DFT results

cubic BaO(100)/orthorhombic Bi$_{2}$MoO$_{6}$(100) interface | r2SCAN+rVV10 with HSE06 band edges | valence band offset (BaO relative to Bi$_{2}$MoO$_{6}$) 0.983 eV | conduction band offset (BaO relative to Bi$_{2}$MoO$_{6}$) 1.16 eV
P4/nmm BiOI(001) on Pm-3m BaSnO3(100), fit 3 | r2SCAN+rVV10 | work of separation W$_{sep}$ 0.321 J/m^2 | shortest nearest-neighbor distance across the interface 3.33 angstrom | interface dipole -0.279 eV
Ru/InGaAs$_{2}$(110) stack | r²SCAN | interfacial energy 1.05 J/m^2
face-centered cubic Pd(110)/cubic Mg$_{3}$P$_{2}$(110) | r2SCAN+rVV10 with HSE06 band edges (remark: this method failed a lab check: a barrier's change between two metals on one substrate) | φ$_{Bn}$ 0.700 eV | φ$_{Bp}$ 1.53 eV
film of hexagonal GaN(11$\bar{2}$0) on tetragonal Ba$_{3}$SiO$_{5}$(110) | r2SCAN+rVV10 | work of separation W$_{sep}$ 1.73 J/m^2 | shortest nearest-neighbor distance across the interface 1.90 angstrom | interface dipole 2.64 eV
OSc$_{3}$Y in P2$_{1}$/c, monoclinic | r²SCAN | first-step mass gain due to Mg uptake 5.1 %
GaN covered by Si$_{0.7}$P$_{0.3}$O$_{2.15}$ | r2SCAN with hybrid band edges (remark: a learned potential made the glass) | valence band offset (hole barrier) 1.83 eV
interface of Al$_{0.0625}$Ga$_{0.9375}$As$_{0.5625}$Sb$_{0.4375}$ with In$_{0.25}$Ga$_{0.75}$As, (001) orientation, at the in-plane lattice constant of InP | HSE06 + spin-orbit coupling | conduction band offset (In$_{0.25}$Ga$_{0.75}$As relative to Al$_{0.0625}$Ga$_{0.9375}$As$_{0.5625}$Sb$_{0.4375}$) -0.392 eV | valence band offset (Al$_{0.0625}$Ga$_{0.9375}$As$_{0.5625}$Sb$_{0.4375}$ relative to In$_{0.25}$Ga$_{0.75}$As) 0.236 eV | theoretical energy gap of Al$_{0.0625}$Ga$_{0.9375}$As$_{0.5625}$Sb$_{0.4375}$ 0.764 eV | theoretical energy gap of In$_{0.25}$Ga$_{0.75}$As 0.609 eV
full-Heusler Co$_{2}$MnGe(100)/B1 MgO(100) | r2SCAN+rVV10 with HSE06 band edges (remark: this method failed a lab check: a barrier's change between two metals on one substrate) | φ$_{Bn}$ 2.93 eV | φ$_{Bp}$ 3.76 eV
film of hexagonal Pt$_{2}$Ge(10$\bar{1}$0) on cubic BaO(100) | r2SCAN+rVV10 (remark: this method failed a lab check: work of separation) | work of separation W$_{sep}$ 1.15 J/m^2
cubic Li$_{2}$S(111)/chalcopyrite CaGeN$_{2}$(110) interface | r2SCAN+rVV10 with HSE06 band edges | valence band offset (Li$_{2}$S relative to CaGeN$_{2}$) -0.222 eV | conduction band offset (Li$_{2}$S relative to CaGeN$_{2}$) 0.0930 eV
C2/m NbAs2(001) on P63mc AlN(10-10) | r2SCAN+rVV10 with HSE06 band edges (remark: this method failed a lab check: a barrier's change between two metals on one substrate) | φ$_{Bn}$ 2.43 eV | φ$_{Bp}$ 3.21 eV